## Si2N2O in Cmc21, Bi on Si's site, charge -2, spin 1/2, about C1 symmetry, nucleus: N with 2 Si at 1.64 Å, 2.65 Å from the atom with the most spin
r2SCAN on HSE06 geometries results
remark: this charge is never the stable one; the sign means little, as η is near 1
¹⁴N NQCC: -1.09 MHz

## beta-Si3N4, substitutional silver impurity at the silicon site, charge -2, spin 1/2, about Cs symmetry, nucleus: N with 2 Si at 1.63 to 1.64 Å and 1 Ag at 2.09 Å, 2.09 Å from the atom with the most spin, mean of 2 alike
r2SCAN on HSE06 geometries results
¹⁴N NQCC: -0.80 MHz
atomic spin population (Voronoi partitioning): 0.050 electrons